DFT results

| Crystal | Space group | Functional | Result |
|---|---|---|---|
| hexagonal tungsten phosphide | P-6m2 | DFT (PBEsol) | electronic density of states near the Fermi level (within about 0.2 eV) 0.377 states/eV per atom; average Fermi velocity 6.888 10⁵ m/s; ħω_p (directional average) 6.031 eV; ħω_p,ab 5.640 eV; ħω_p,c 6.745 eV; orientation-averaged ρλ product 10.24 10⁻¹⁶ Ω m² |
| cubic hafnium | Fm-3m | optB88-vdW | electronic density of states near the Fermi level (within about 0.2 eV) 1.486 states/eV per atom; average Fermi velocity 4.532 10⁵ m/s |
| germanium-II | - | WC | electronic density of states near the Fermi level (within about 0.2 eV) 0.386 states/eV per atom; average Fermi velocity 13.70 10⁵ m/s |
| hcp yttrium | P63/mmc | DFT (PBEsol) | electronic density of states near the Fermi level (within about 0.2 eV) 1.947 states/eV per atom; average Fermi velocity 2.589 10⁵ m/s; ħω_p (directional average) 4.122 eV; ħω_p,ab 3.477 eV; ħω_p,c 5.176 eV; orientation-averaged ρλ product 9.982 10⁻¹⁶ Ω m² |